With r2SCAN ΔSCF on r2SCAN+rVV10 geometries, we obtain for a C atom (bonded to 3 H and C) of intact adsorbed butanal on HfO2 (amorphous, 6.7 surface OH per nm²) (θ = 0.84 nm⁻²) (remark: not checked against measurements; one small patch, and a learned potential made the glass; a bond of the surface opens) a core-level C 1s binding-energy shift (relative to C bonded to 3 H and C in gaseous butanal) of -1.14 eV, an initial-state part of the C 1s shift (relative to C bonded to 3 H and C in gaseous butanal) of -0.17 eV and a final-state (screening) part of the C 1s shift (relative to C bonded to 3 H and C in gaseous butanal) of -0.97 eV.

Calculations on the band of the rock of CH3 bonded to Si (mixed with the antisymmetric Si-C stretch of CH3 bonded to Si; the 3rd highest in wavenumber of 3 such; 2 modes per cell) at the reacting site after the step O-H* + SiMe3(NMe2) → O-SiMe3* + HNMe2 on hydroxylated MgO(111), with 13.1 bridging OH per nm² (0.9 nm² supercell) with rev-vdW-DF2 (remark: such values missed their lab check in r2SCAN+rVV10; the product may have lower forms) yield a harmonic wavenumber (intensity-weighted mean) of 640 cm-1.

With HSE06-D3(BJ)//r2SCAN+rVV10 with a ωB97M-V cluster correction, we obtain for the etch step (*Ge)2(*GeH)GeF + HF(g) → (*Ge)(*GeH)GeF2 + *GeH (HF breaking the Ge-Ge back bond) on H/Ge(100)-(2×1) with H-Ge-Ge-H dimers (1.28 nm² supercell) (remark: r2SCAN+rVV10 missed its lab check on barriers) an activation barrier (from the adsorbed state) of 1.93 eV, a transition-state energy (relative to the separated reactants) of 1.42 eV and a reverse barrier of 1.35 eV.

Calculations on SiCl3N(CH3)2(ads) → SiCl2N(CH3)2(ads) + Cl(ads) on TiSi(210) (Si termination, b < c < a setting) with RPBE//rev-vdW-DF2 yield an energy of the transition state relative to the gas-phase reactant of 0.92 eV.

Calculations on the aqueous cleavage of the Si-O bond of Si(CH3)3-OSi(OH)3 (a cluster model of a silylated oxide or low-k film) by water (3 further explicit waters, in pure water, direct path with no adduct) with LC-ωPBE-D3(BJ)/SMD//B3LYP-D4 (remark: this method missed its lab check; the change with temperature is unreliable) yield a log10 of the Eyring rate per bond in s⁻¹ (80 °C, in pure water) of -10.5 and a log10 of the Eyring rate per bond in s⁻¹ (160 °C, in pure water) of -7.7.

With a collision-limit estimate on ωB97M-V//PBE0-D3(BJ), we obtain for the gas-phase reaction TaCl(OiPr)4 → TaCl(OiPr)3 + OiPr (remark: not checked against measurements) a log10 of an upper bound on the high-pressure rate constant in s⁻¹ (200 °C) of -27.9, a log10 of an upper bound on the high-pressure rate constant in s⁻¹ (300 °C) of -19.4 and a log10 of an upper bound on the high-pressure rate constant in s⁻¹ (400 °C) of -13.5.

With one-shot HSE06 on r2SCAN+rVV10 orbitals and geometries, we obtain for a free-standing (111) film of 5 cation layers cut from monoclinic (P21/c) ZrO2 (with 1 H2O taken up on each face per 49 Å² cell) (remark: not checked against measurements; sensitive to the arrangement of H; the k-mesh can miss a band edge) an electron affinity (from the bulk band edge, mean of both faces) of 2.47 eV.

Calculations on a neutral Ba atom interacting with a neutral Hg atom in vacuum (lowest-energy spin-unrestricted solution found) with scalar-relativistic PBE0 (remark: unlike r2SCAN's) yield a net number of unpaired spins (0.8 Å apart) of 4 and a net number of unpaired spins (3 Å apart) of 0.00.

Calculations on a neutral Ga atom interacting with a neutral Rh atom in vacuum (lowest-energy spin-unrestricted solution found) with scalar-relativistic r2SCAN yield an expectation value of S² (0.7 Å apart) of 0.00, an expectation value of S² (0.8 Å apart) of 0.00, an expectation value of S² (0.9 Å apart) of 0.00, an expectation value of S² (1 Å apart) of 0.00, an expectation value of S² (1.1 Å apart) of 0.00 and an expectation value of S² (1.2 Å apart) of 0.00.

With optB88-vdW//r2SCAN+rVV10, we obtain for the reaction MoCl5 → MoCl4* + Cl* at a full inhibitor layer of acetic acid (bound by AcOH → C2H3O2* + ½ H2; 7.2 per nm²), less one molecule per cell, on clean Pt(111) surface (1.67 nm² surface unit cell) (remark: not checked against measurements; the adsorbed precursor is ionized, so this holds only at about one per cell; the inhibitors move aside, over an unknown barrier) an activation barrier (from the adsorbed state) of 1.68 eV.

With r2SCAN+rVV10, we obtain for a shorted capacitor of tetragonal (P4mm) PbTiO3 (001) between SrO-ended SrRuO3(001) electrodes (17 cation planes thick, ending in TiO2, cubic perovskite SrRuO3 strained to fit the film, abrupt single-domain model, with Sn in place of all the outermost cations at its top interface, polarized away from the top interface, planes counted from the interface that the polarization points away from) (remark: not checked against measurements) an out-of-plane polar cation-anion offset in cation plane 13 of 0.21 Å, an out-of-plane polar cation-anion offset in cation plane 14 of 0.25 Å, an out-of-plane polar cation-anion offset in cation plane 15 of 0.20 Å, an out-of-plane polar cation-anion offset in cation plane 16 of 0.25 Å and an out-of-plane polar cation-anion offset in cation plane 17 of 0.16 Å.

Calculations on a single copper adatom on two pseudomorphic layers of Rh on Cu(111) with r2SCAN+rVV10 (remark: this method missed its lab check on metal adatoms; the adatom is partly embedded, or the surface buckles under it; probably depends on the cell's size; the slab's magnetism may be an artefact; the added element's arrangement is assumed) yield an adsorption energy from the free atom (negative if bound) of -4.451 eV.

With HISS, we obtain for the (V_Ge–B_Si) defect complex in zinc blende Si0.5Ge0.5 (F-43m) (ordered-alloy cell, N↑ − N↓ equivalent to 0 μB with defect charge -1 and 1 μB with defect charge -2) (remark: the same atoms are lower as another defect; the spin is unsure; the pair isn't bound at some charges) a mass-weighted displacement ΔQ between the charge states (-1/-2) of 5.02 amu^½ Å and a largest displacement of an atom between the charge states (-1/-2) of 0.47 Å.

Calculations on one triplet O2 molecule in amorphous Si36O75H6 cell representing SiO2 with one OH per six silicon atoms (lowest-energy site in one cell, centered 2.93 Å from the nearest atom of the pristine glass, shortest contact O–H 2.77 Å) with r2SCAN+rVV10 (remark: not checked against measurements; the glass is a bond-switching model; the search can miss sites where the gas takes an electron or reacts) yield a solution energy (from the free gas, negative if bound) of -0.29 eV and a zero-point correction to the solution energy of 0.03 eV.

Calculations on Si–N bond cleavage in Si(OH)3-NHBH2 (a cluster model of SiBN) by F⁻ in aqueous solution (with 3 extra explicit water molecules and 1 M etchant, via an associative route) with DLPNO-CCSD(T)/CBS//B3LYP-D4 plus ωB97M-V/SMD solvation (remark: this method missed its lab check) yield a Gibbs energy of the reactant complex relative to the separated reactants (25 °C) of 14.1 kJ/mol, a Gibbs energy of the first transition state relative to the separated reactants (Si-F forms, 25 °C) of 41.3 kJ/mol, a Gibbs energy of the intermediate relative to the separated reactants (adduct, 25 °C) of 27.1 kJ/mol, a Gibbs energy of the second transition state relative to the separated reactants (Si-N breaks and H transfer, 25 °C) of 94.7 kJ/mol and a Gibbs energy of the product complex relative to the separated reactants (25 °C) of -18.0 kJ/mol.

Calculations on an O atom (neighbours Ga at 1.90 Å (which has 5 O), Ga at 1.92 Å (4 O), Zn at 2.11 Å (4 O), Zn at 2.22 Å (5 O); H at 2.15 Å; 2.15 Å from the defect) at interstitial H (charge 0; as H on metal; nearest metals Zn at 1.7 Å, Ga at 2.0 Å, In at 2.9 Å, In at 3.0 Å and Ga at 3.2 Å) in amorphous In-Ga-Zn-O (In:Ga:Zn = 2:1:2) with HSE06 on r2SCAN geometries (remark: a learned potential made the glass; the structure isn't a minimum in HSE06; this form is never the stable one in HSE06) yield an isotropic ¹⁷O hyperfine coupling of -31.3 MHz, a principal ¹⁷O hyperfine value (smallest in size) of -8.4 MHz, a principal ¹⁷O hyperfine value (middle in size) of -8.9 MHz and a principal ¹⁷O hyperfine value (largest in size) of -76.4 MHz.

Calculations on Pca2₁ ZrO2 with 12.5% Fe on cation sites, compensated by vacancies on 3.12% of O sites (zero external stress, one Zr28Fe4O62 SQS supercell, one domain, index 1 for the long axis and 3 for the polar axis, pointing along P relative to fluorite) with HSE06 hybrid DFT (remark: not checked against measurements; the polar phase is strongly distorted) yield a piezoelectric constant e33 of -1.33 C/m², a piezoelectric constant e31 of -1.59 C/m², a piezoelectric constant e32 of -1.75 C/m², a piezoelectric constant e15 of -0.17 C/m² and a piezoelectric constant e24 of 0.57 C/m².

With rev-vdW-DF2 on r2SCAN+rVV10 geometries, we obtain for one gallium atom on an unsupported 1H-MoS2 monolayer with two neighbouring sulfur vacancies on the upper side (remark: the same calculation in r2SCAN+rVV10 missed its lab check) a binding energy (at its deepest site, against the free atom, positive if bound) of 2.47 eV, an energy relative to the free atom (at the transition state for passing through) of 1.22 eV, an energy relative to an adatom on the pristine sheet (at its deepest site) of -1.15 eV and an energy relative to an adatom on the pristine sheet (at the transition state for passing through) of 2.54 eV.

Calculations on Co solute at the (10-13)[1-210] STGB in hcp Ru (taking the place of ruthenium atoms, 2.25 solute atoms per square nanometre) with PBEsol + Landauer transport (remark: the same calculation in r2SCAN missed its lab check on pure metals' clean boundaries; the functionals differ widely on the added resistance; what a magnetic solute adds depends strongly on the functional; the functionals differ on the solute's moment; may not be converged; its magnetic state is unsure) yield a specific resistance of one spin channel alone (spin up) of 0.666 fΩ m² and a specific resistance of one spin channel alone (spin down) of 0.666 fΩ m².

With optB88-vdW//rev-vdW-DF2, we obtain for the reaction CH2CH* → CH2C* + H* on Co(0001) (remark: not checked against measurements) a reaction energy (each species adsorbed separately) of -0.30 eV.

Calculations on V_Al in zirconium trialuminide (Pm-3m) with r2SCAN + defect scattering theory (remark: not checked against measurements) yield a residual resistivity in the dilute limit of 5.21 μΩ cm per at.%.

With PBEsol on rescaled r2SCAN geometries, we obtain for O_i in niobium trialuminide (I4/mmm) (lowest-energy site, O coordinated by 5 Al and 1 Nb, relative to gas-phase O2) (remark: not checked against measurements) a solution energy (without zero-point energy) of -1.65 eV and a solution energy (with zero-point energy from r2SCAN) of -1.64 eV.

Calculations on the reaction Y* + F* + C2H6(g) → Y(C2H5)* + HF(g) at a top Y atom (originally bonded to 8 F) on (010) facet of YF3 (surface unit cell of 1.66 nm²) with rev-vdW-DF2//r2SCAN+rVV10 (remark: not checked against measurements) yield a reaction energy of the ligand's uptake of 2.83 eV.

Calculations on the gas-phase dissociation NbCl5(NH3) → NbCl5 + NH3 with B2GP-PLYP-D3(BJ)//ωB97X-D3(BJ) (remark: not checked against measurements) yield a bond dissociation energy at 0 K of 1.10 eV.